formula & symmetry & case & method & remark & result \\
\hline
chlorinated α-Al2O3(0001), with 5.1 terminal Cl and 5.1 bridging OH per nm² & - & O atom (in C4H10AlO; bonded to C and Al, and to Al of the surface) of the adsorbed product of the step O-H* + AlMe2(OiPr) → O-AlMe(OiPr)* + CH4, adsorbed at an areal density of 0.73/nm² & r2SCAN on r2SCAN+rVV10 geometries & the product may have lower forms & ground-state q_Bader(O) -1.43 e; q_Bader(O) with the core hole (hole charge included) -0.84 e; ΔN_Bader of the adsorbate (core-hole state minus ground state, overestimates charge transfer) 0.18 \\
hydroxylated monoclinic HfO2(001) surface (7.6 bridging OH/nm²) & - & O atom (in C9H21O3Ti; bonded to C and Ti; one of 2 alike) of the adsorbed product of the step O-H* + Ti(OiPr)4 → O-Ti(OiPr)3* + iPrOH, adsorbed at an areal density of 0.95/nm² & r2SCAN on r2SCAN+rVV10 geometries & the product may have lower forms & ground-state q_Bader(O) -1.15 e; q_Bader(O) with the core hole (hole charge included) -0.71 e; ΔN_Bader of the adsorbate (core-hole state minus ground state, overestimates charge transfer) 0.21; range (max − min) of O 1s shifts over like atoms in the initial-state approximation 0.11 eV \\
hydroxylated hexagonal La2O3(0001) (10.0 OH/nm²) & - & surface O atom (bonded to 3 La, and to Al of the adsorbate; 0.7 Å below the adsorbate-free surface's top heavy atom) beside the adsorbed product of the step O-AlMe(OiPr)* + H2O → O-Al(OH)(OiPr)* + CH4 (earlier: AlMe2(OiPr) monomer binds at O-H and loses Me as CH4), adsorbed at an areal density of 0.83/nm² & r2SCAN on r2SCAN+rVV10 geometries & one of several forms of this termination; the surface is metastable, as it has a lower form; the product may have lower forms & ground-state q_Bader(O) -1.52 e \\
α-cristobalite SiO2(101) with 4.9 Q³ silanols/nm² & - & surface O atom (bonded to Si, and to Ni of the adsorbate; accepting an H bond from O; level with the adsorbate-free surface's top heavy atom) beside the adsorbed product of the step O-H* + Ni(iPr-amd)2 → O-Ni(iPr-amd)* + HiPr-amd (iPr-amd = N,N'-diisopropylacetamidinato), adsorbed at an areal density of 0.61/nm² & r2SCAN on r2SCAN+rVV10 geometries & the product may have lower forms & ground-state q_Bader(O) -1.46 e; q_Bader(O) with the core hole (hole charge included) -0.84 e \\
fluorinated ZnO(10-10) surface of wurtzite, 11.9 F per nm² & - & O atom (bonded to Ru; one of 3 alike) of intact adsorbed RuO4, adsorbed at an areal density of 0.75/nm² & r2SCAN on r2SCAN+rVV10 geometries & the surface is metastable, as it has a lower form & ground-state q_Bader(O) -0.48 e; range (max − min) of O 1s shifts over like atoms in the initial-state approximation 0.28 eV \\
bare GaAs(110) surface & - & O atom (bonded to O, and to 2 Ga of the surface) of intact adsorbed O3, adsorbed at an areal density of 0.74/nm² & r2SCAN on r2SCAN+rVV10 geometries & at best metastable, as a reacted form is lower; a bond of the surface opens; less sure, as electrons probably drifted into a level that the hole pulls down & q_Bader(O) with the core hole (hole charge included) -0.53 e; ΔN_Bader of the adsorbate (core-hole state minus ground state, overestimates charge transfer) 0.62 \\
HZO & Pc & C_O-Mg_Hf pair, polar orthorhombic phase, Hf and Zr in alternate (001) planes, charge -2, on the O site with 2 Hf at 2.04 to 2.14 Å and 1 Zr at 2.17 Å, atom: O with 1 C at 1.53 Å, 1 Mg at 2.03 Å, 1 Zr at 2.10 Å and 1 Hf at 2.73 Å, 1.5 Å from the defect & r2SCAN & - & O Bader charge q (ground state) -1.22 e; Δq_Bader(O) relative to the pristine bulk 0.10 e \\
adsorbate-free cubic-phase TaN(100) with structural distortion & - & O atom (bonded to C and Si, and to Ta of the surface) of intact adsorbed SiMe3(OMe), adsorbed at an areal density of 0.65/nm² & r2SCAN on r2SCAN+rVV10 geometries & the thin slab distorts; the surface is metastable, as it has a lower form; at best metastable, as a reacted form is lower & ground-state q_Bader(O) -1.38 e \\